First-principles data

Task: estimate the PBEsol result for Zn₂Ir₃Fe(010) surface (space group Cmmm) (6.3 Å slab).
Answer: E_vac − E_F 5.16 eV